DFT results

compound & space group & case & functional & remark & result \\
\hline
ScInN$_2$ & No. 12 & under uniaxial strain of -1.2% in the [001] direction & DFT (LDA) & - & calculated band gap 1.30 eV \\
K$_2$MgGeO$_4$ & No. 82 & - & BEEF-vdW & - & directional harmonic mean hole mass ⟨1/m$_h$*⟩⁻¹ 4.147 m₀ \\
NiCoS$_2$ & No. 115 & under uniaxial strain of +1% in the [100] direction & mBEEF & - & magnetization M 0.07 μB/atom \\
Fe$_2$Ga$_2$Ge & No. 164 & - & SevenNet-0 (machine-learned potential) & not the ground state & incompressibility 88 GPa \\